Simulation summary

The reaction [C2H2N3]* + Ru(tmm)(CO)3 → [C2H2N3]Ru(tmm)(CO)2* + CO (Ru(tmm)(CO)3 = tricarbonyl(trimethylenemethane)ruthenium) at a full inhibitor layer of 1,2,4-triazole (bound by triazole + OH* → C2H2N3* + H2O; 3.4 per nm²), less one molecule per cell, on amorphous SiO2 surface bearing 4.1 OH groups per nm² (1.45 nm² cell) was studied in ωB97M-V//r²SCAN+rVV10 (remark: not checked against measurements; from a constrained structure, not a true saddle; one patch of a glass that a learned potential made; the slab has a lower form), where its transition-state energy (relative to the separated reactants) equals 1.36 eV and its activation barrier (from the adsorbed state) equals 2.06 eV.